Calculated properties

2H-tungsten diselenide [P63/mmc] by PBE+D3(BJ) => m_e* 0.45 m_0
platinum diselenide, sheet, +0.5% uniaxial strain in its plane, at right angles to a shortest lattice vector by LDA (VWN) (remark: doubtful) => m_e* 0.28 m_0